DFT results

When dysprosium-doped wurtzite AlN (16.7% of cation sites) (cell and ions relaxed to zero stress, single Al₄₀Dy₈N₄₈ SQS cell) is calculated with DFT-r2SCAN (remark: not checked against measurements), the lattice parameter a is 3.227 Å and the unit-cell parameter c is 5.094 Å. We ran PBE0-D3(BJ)/SMD//B3LYP-D4 on the wet-etch step in which aqueous F⁻ breaks the Ge-Si bond of the SiGe cluster model GeH(GeH₃)(SiH₃)-SiH₃ (direct reaction in 1 M etchant without forming an adduct, 3 extra explicit solvent waters) (remark: this method missed its lab check; the change with temperature is unreliable; ωB97M-V's barriers for Ge and SiGe are far above those from measured etch rates) and found that its decadic logarithm of the Eyring–Polanyi rate per bond in s⁻¹ at 80 °C with etchant at 1 mol dm⁻³ is -15.6. We ran DFT-PBEsol on Sr₃Al₂Si₂ (Immm) (r²SCAN geometry, a < b < c setting) and found that its G/A (ballistic) across (111) is 0.243 ×10¹⁵ S/m². When the sublimation 1/2 Zn2(C5H15N2Si)2(Et)2(s) → ZnC7H20N2Si(g) (C5H15N2Si has SMILES CN(C)[N-][Si](C)(C)C) (molecular crystal, space group P-1, 1 formula unit per primitive cell, an ordered model of a disordered crystal) is calculated with r2SCAN-D4//rev-vdW-DF2 (remark: the same calculation in rev-vdW-DF2 missed its lab check on differences between like compounds), the static-lattice sublimation energy is 108.2 kJ mol⁻¹ and the latent heat of sublimation at 298 K, estimated by subtracting 2RT from the static energy is 103.2 kJ mol⁻¹. We ran rev-vdW-DF2 on the reaction Ru(hfac)2(CO)* → Ru(hfac)(CO)* + hfac* on Ru(0001) (hfac: hexafluoroacetylacetonate) (remark: this method missed its lab check; the saddle has no imaginary mode on a rigid slab) and found that its activation barrier relative to the adsorbed reactant is 1.05 eV. We ran LAK on r2SCAN geometries on an H atom (neighbours Zn at 1.76 Å (which has 4 O), Zn at 1.85 Å (4 O); nearest O at 2.41 and 2.43 Å) with the most spin in its sphere at interstitial H (charge 0; as H on metal; nearest metals Zn at 1.8 Å, Zn at 1.8 Å, In at 3.6 Å, In at 3.6 Å and Zn at 3.6 Å) in amorphous In-Zn-O with In:Zn = 1:1 (remark: a learned potential made the glass; this form is never the stable one in HSE06) and found that its N_s↑ − N_s↓ in the atom's PAW sphere is 0.208 electrons. When an O atom (bonded to 3 Ga at 1.82 to 2.07 Å) in glassy Ga₂O₃ (sample 4, generated by quenching, no defect introduced) is calculated with r2SCAN with semicore states (remark: such values missed their lab check; a learned potential made the glass), the ¹⁷O quadrupolar coupling constant C_Q is 4.81 MHz. When the reaction O-H* + HfI4 → O-HfI3* + HI on a-SiO₂ (4.1 OH/nm²) (1.45 nm² supercell, gas pressure 10 Pa) is calculated with transition-state theory on HSE06-D3(BJ)//r2SCAN+rVV10 (remark: not checked against measurements; one patch of a glass that a learned potential made; the slab has a lower form), the E_a for desorption of the gaseous product (Arrhenius, 250 °C) is 0.33 eV and the log10(k_des/s⁻¹) of the gaseous product at 250 °C is 12.0. When a surface Si atom (bonded to 2 Si, and to O and Mo of the adsorbate; 0.1 Å above the adsorbate-free surface's top heavy atom) beside reacted MoO2Cl2 (split into Cl2HMoO (with H from the slab, on Si) and O (on Si)) on 2×1-reconstructed Si(100) slab with both atoms of every dimer singly H-terminated (adsorption density 0.85 nm⁻²) is calculated with r2SCAN on r2SCAN+rVV10 geometries (remark: other products may be lower), the Si Bader charge (ground state) is 1.03 e and the Bader charge of Si with the core hole (hole charge included) is 0.04 e. When an O atom (neighbours Zn at 1.91 Å (which has 4 O), Zn at 1.95 Å (4 O), Zn at 2.00 Å (4 O), Ga at 2.08 Å (5 O)) in amorphous Ga-Zn-O with Ga:Zn = 1:5 (sample 1, generated by quenching, no defect introduced) is calculated with HSE06 ΔSCF on r2SCAN geometries (remark: not checked against measurements; a learned potential made the glass), the O 1s core-level shift (CLS) from the mean O binding energy in the pristine film is -0.31 eV. When a substitutional C impurity at the F site in rhombohedral aluminium trifluoride is calculated with r2SCAN with HSE06 band edges (remark: a further charge may be stable; a charge may not be stable), the lower limit of the stable charge states is -3 e. When gaseous AlMe2(dmae)⁺ (doublet, cation of: (2-dimethylaminoethoxo)dimethylaluminium) is calculated with ωB97X-D3(BJ), the zero-point vibrational energy (ZPVE) is 5.923 eV.